Computed values

PBEsol predicts that Mg2SnZnO4 (P2/m) (remark: doubtful) has an electron effective mass m* of 0.65 m0.
LDA (VWN) gives tetragonal Ba$_2$Ca$_2$Sb$_2$Se (I4/mmm, #139) an electron effective mass m* of 0.21 m0.
LMBJ gives rhombohedral Li$_7$TaO$_6$ (R3, #146) (remark: doubtful) an electron effective mass m* of 5.11 m0.
r2SCAN gives tetragonal CsNaOsO$_4$ (I$\bar{4}$, #82) ([001] axis strained uniaxially by +2%) an electron effective mass m* of 4.57 m0.
r²SCAN+rVV10 predicts that triclinic C$_{18}$H$_{10}$Cl$_2$O$_2$Se$_2$ (P$\bar{1}$, #2) (remark: doubtful) has an electron effective mass m* of 5.52 m0.
SOGGA11 predicts that orthorhombic C$_6$H$_2$Br$_2$N$_2$O (P2$_1$2$_1$2$_1$, #19) has an electron effective mass m* of 5.64 m0.
optB88-vdW predicts that triclinic C$_5$H$_7$N$_{11}$O$_6$ (P$\bar{1}$, #2) (under an applied pressure of 2 GPa) (remark: doubtful) has an electron effective mass m* of 5.65 m0.
HSE06 gives rhombohedral LuSiO (R$\bar{3}$m, #166) (applied [11$\bar{2}$0]–[1$\bar{1}$00] shear of +1.12%) (remark: doubtful) an electron effective mass m* of 0.26 m0.